DFT results

harmonic transition-state theory on rev-vdW-DF2 gives the reaction NH3* + O* → NH2* + OH* on Mo(321) (remark: this method missed its lab check on barriers; a lower minimum lies just before the saddle) a base-10 logarithm of the per-site forward rate constant in s⁻¹ at 200 °C and unit coverages of 6.6, a base-10 logarithm of the per-site forward rate constant in s⁻¹ at 300 °C and unit coverages of 7.5 and a base-10 logarithm of the per-site forward rate constant in s⁻¹ at 400 °C and unit coverages of 8.2.

harmonic transition-state theory on optB88-vdW//rev-vdW-DF2 predicts that the elementary step COOH* → CO* + OH* on the Ru/Si-terminated (110) surface of RuSi in the CsCl structure type (remark: the same calculation in rev-vdW-DF2 missed its lab check on barriers) has a log10 k_fwd (s⁻¹) at 200 °C of 10.5, a log10 k_fwd (s⁻¹) at 300 °C of 11.1, a log10 k_fwd (s⁻¹) at 400 °C of 11.5 and a 300 °C reverse rate constant per site at unit coverages, log10(k/s⁻¹) of -0.1.

harmonic transition-state theory on RPBE//rev-vdW-DF2 predicts that the H-transfer step from adsorbed Ru(OH)F4 to the Ru(0001) surface, Ru(OH)F4* → RuOF4* + H* has a log10 k_fwd (s⁻¹) at 200 °C of 4.6, a log10 k_fwd (s⁻¹) at 300 °C of 6.1, a log10 k_fwd (s⁻¹) at 400 °C of 7.2 and a 300 °C reverse rate constant per site at unit coverages, log10(k/s⁻¹) of 4.9.

harmonic transition-state theory on rev-vdW-DF2 predicts that surface decomposition of CH2* to CH* + H* on the Si termination of tetragonal-phase MoSi2(112) (remark: this method missed its lab check on barriers) has a log10 k_fwd (s⁻¹) at 200 °C of 6.7, a log10 k_fwd (s⁻¹) at 300 °C of 7.8 and a log10 k_fwd (s⁻¹) at 400 °C of 8.6.

harmonic transition-state theory on optB88-vdW//rev-vdW-DF2 predicts that dissociation of adsorbed SiBrCl into SiBr* and Cl* on Si-terminated C54 TiSi2(111) (remark: the same calculation in rev-vdW-DF2 missed its lab check on barriers; the saddle has no imaginary mode on a rigid slab; the surface itself rearranges) has a log10 k_fwd (s⁻¹) at 200 °C of 6.6, a log10 k_fwd (s⁻¹) at 300 °C of 7.6, a log10 k_fwd (s⁻¹) at 400 °C of 8.3 and a 300 °C reverse rate constant per site at unit coverages, log10(k/s⁻¹) of 9.5.

harmonic transition-state theory on rev-vdW-DF2 gives the dissociation of cyclo[CH(SiH2)CHCHCHCH]* into cyclo[CH(SiH)CHCHCHCH]* and H* on the Si-terminated (011) surface of MnP-type RhSi (axes b < a < c) (remark: this method missed its lab check on barriers) a log10 k_fwd (s⁻¹) at 200 °C of 8.6, a log10 k_fwd (s⁻¹) at 300 °C of 9.4, a log10 k_fwd (s⁻¹) at 400 °C of 10.1 and a 300 °C reverse rate constant per site at unit coverages, log10(k/s⁻¹) of 10.3.

harmonic transition-state theory on rev-vdW-DF2 gives the hydrogenation of hfac* by H2O* to hfacH* and OH* on Ir(211) (Hhfac: hexafluoroacetylacetone (enol), hfac: hexafluoroacetylacetonate) (remark: this method missed its lab check on barriers) a base-10 logarithm of the per-site forward rate constant in s⁻¹ at 200 °C and unit coverages of 9.9, a base-10 logarithm of the per-site forward rate constant in s⁻¹ at 300 °C and unit coverages of 10.1, a base-10 logarithm of the per-site forward rate constant in s⁻¹ at 400 °C and unit coverages of 10.2 and a 300 °C reverse rate constant per site at unit coverages, log10(k/s⁻¹) of 9.2.

harmonic transition-state theory on optB88-vdW//rev-vdW-DF2 predicts that the Co(0001) surface step *Co(acac)2 + *O → *Co(CH3C(O)CHC(CH2)O)(acac) + *OH (acac: acetylacetonate) (remark: the same calculation in rev-vdW-DF2 missed its lab check on barriers; the barrier may be too low, as DFT didn't follow the whole path) has a base-10 logarithm of the per-site forward rate constant in s⁻¹ at 200 °C and unit coverages of 4.9, a base-10 logarithm of the per-site forward rate constant in s⁻¹ at 300 °C and unit coverages of 6.2, a base-10 logarithm of the per-site forward rate constant in s⁻¹ at 400 °C and unit coverages of 7.1 and a 300 °C reverse rate constant per site at unit coverages, log10(k/s⁻¹) of 6.0.

harmonic transition-state theory on rev-vdW-DF2 predicts that the surface dissociation step AlH(CH3)Cl* + * → Al(CH3)Cl* + H* on Al/Rh-terminated RhAl(110) (remark: this method missed its lab check on barriers) has a log10 k_fwd (s⁻¹) at 200 °C of 13.0, a log10 k_fwd (s⁻¹) at 300 °C of 13.0, a log10 k_fwd (s⁻¹) at 400 °C of 13.1, a 300 °C reverse rate constant per site at unit coverages, log10(k/s⁻¹) of 12.9 and a log₁₀ of the surface reaction probability per collision from the gas phase at 300 °C of 0.0.

harmonic transition-state theory on optB88-vdW//rev-vdW-DF2 predicts that the reaction SiBrN(CH3)2* → SiN(CH3)2* + Br* on Si-terminated Mo3Si(110) (remark: the same calculation in rev-vdW-DF2 missed its lab check on barriers) has a log10 k_fwd (s⁻¹) at 200 °C of 10.1, a log10 k_fwd (s⁻¹) at 300 °C of 10.9, a log10 k_fwd (s⁻¹) at 400 °C of 11.4 and a 300 °C reverse rate constant per site at unit coverages, log10(k/s⁻¹) of 12.4.

harmonic transition-state theory on optB88-vdW//rev-vdW-DF2 predicts that the reaction cyclo[CH2CHCHCH2CHCHCHCH]* → cyclo[CH2CHCHCHCHCHCHCH]* + H* on Cu(111) (remark: the same calculation in rev-vdW-DF2 missed its lab check on barriers) has a log10 k_fwd (s⁻¹) at 200 °C of 7.8, a log10 k_fwd (s⁻¹) at 300 °C of 8.9, a log10 k_fwd (s⁻¹) at 400 °C of 9.6, a 300 °C reverse rate constant per site at unit coverages, log10(k/s⁻¹) of 6.9 and a log₁₀ of the surface reaction probability per collision from the gas phase at 300 °C of -2.2.

harmonic transition-state theory on optB88-vdW//rev-vdW-DF2 gives the reaction HiPr-amd* → iPr-amd* + H* on Co/Si-terminated CoSi(100) (HiPr-amd: N,N'-diisopropylacetamidine, iPr-amd: N,N'-diisopropylacetamidinate) (remark: the same calculation in rev-vdW-DF2 missed its lab check on barriers) a log10 k_fwd (s⁻¹) at 200 °C of 8.0, a log10 k_fwd (s⁻¹) at 300 °C of 9.1, a log10 k_fwd (s⁻¹) at 400 °C of 9.8, a 300 °C reverse rate constant per site at unit coverages, log10(k/s⁻¹) of 4.3 and a log₁₀ of the surface reaction probability per collision from the gas phase at 300 °C of 0.0.

harmonic transition-state theory on RPBE//rev-vdW-DF2 gives Ta(NH2)I2* dissociation to Ta(NH)I2* + H* over ε-TaN(10-11) with N termination a log10 k_fwd (s⁻¹) at 200 °C of 3.6, a log10 k_fwd (s⁻¹) at 300 °C of 5.2, a log10 k_fwd (s⁻¹) at 400 °C of 6.3 and a 300 °C reverse rate constant per site at unit coverages, log10(k/s⁻¹) of -7.3.

harmonic transition-state theory on r2SCAN+rVV10//rev-vdW-DF2 gives the reaction Co(Cp)* + H* → Co* + CpH* on Si-terminated CoSi2(111) (remark: the same calculation in rev-vdW-DF2 missed its lab check on barriers; the saddle is only one stage's, and another may be higher; DFT didn't follow the whole path) a base-10 logarithm of the per-site forward rate constant in s⁻¹ at 200 °C and unit coverages of -8.6, a base-10 logarithm of the per-site forward rate constant in s⁻¹ at 300 °C and unit coverages of -4.9, a base-10 logarithm of the per-site forward rate constant in s⁻¹ at 400 °C and unit coverages of -2.3 and a 300 °C reverse rate constant per site at unit coverages, log10(k/s⁻¹) of 5.1.

harmonic transition-state theory on optB88-vdW//rev-vdW-DF2 predicts that the reaction Ir(PF3)3* → Ir(PF3)2* + PF3* on Si-terminated IrSi(011) (axes b < a < c) (remark: the same calculation in rev-vdW-DF2 missed its lab check on barriers; the saddle has no imaginary mode on a rigid slab) has a log10 k_fwd (s⁻¹) at 200 °C of 5.1, a log10 k_fwd (s⁻¹) at 300 °C of 6.4, a log10 k_fwd (s⁻¹) at 400 °C of 7.4 and a 300 °C reverse rate constant per site at unit coverages, log10(k/s⁻¹) of 2.0.

harmonic transition-state theory on RPBE//rev-vdW-DF2 gives SiClI3(a) → SiClI2(a) + I(a) on the Si-terminated (111) face of NiSi2 (remark: the reactant is unbound in this method, so this means little) a log10 k_fwd (s⁻¹) at 200 °C of 9.2, a log10 k_fwd (s⁻¹) at 300 °C of 9.9 and a log10 k_fwd (s⁻¹) at 400 °C of 10.4.